| Crystal | Symmetry | Case | Theory | Result |
|---|---|---|---|---|
| Ba2SrSn3O9 | P4/mmm | (001) biaxial strain, ε = -1.5% | rigid-ion Morse (force field) | cell volume per atom 13.6 A^3/atom |
| SrPbF4 | R-3m | (0001) biaxial strain, ε = -2% | MACE-MPA-0 (machine-learned potential) | strain energy E_s 4.498 meV atom⁻¹; average of the two in-plane principal stresses (tension taken as positive) -2.108 GPa |